DFT results

crystal, symmetry, system, theory, computed VBM–CBM gap [eV], experimental value
hexagonal Cs3AuO(10-10) surface, P63/mmc, film thickness 13.4 Å, hybrid DFT (HSE06), 2.44, -
tetragonal Y4CSn2(100) surface, I4/mmm, film thickness 11.8 Å, hybrid DFT (HSE06), 0.00, -
tetragonal YCuOSe(100) surface, P4/nmm, film thickness 7.7 Å, DFT (r2SCAN), 1.41, "bulk YCuOSe (P4/nmm): optical gap = 2.58 eV (polycrystal, bulk sample)"
rhombohedral Be2Zn3Se5(11-20) surface, R3m, film thickness 7.7 Å, DFT-PBEsol, 2.37, -
monoclinic Pb2HgO2Cl2, C2/m, -, DFT-PBEsol, 2.18, -
monoclinic Ca6SeTe2S3, C2, -, M06-SX, 2.69, -
Pd4Au5, I4/mmm, -, hybrid DFT (HSE06), 0.00, -
tetragonal Ba9Ga4(001) surface, I4/m, film thickness 8.4 Å, HISS, 0.00, -